Simulation summary

| Crystal | Symmetry | Theory | Frequency of the highest polar LO mode [cm⁻¹] |
|---|---|---|---|
| Sr2TmSbO6 | P21/c | r²SCAN | 726 |
| Mg2InVN4 | Pmn21, No. 31 | r²SCAN | 841 |
| Ba3As2P | P-62m, No. 189 | r²SCAN and r²SCAN+rVV10 | 210 |
| ZnMoO4 | P2/c | r²SCAN | 899 |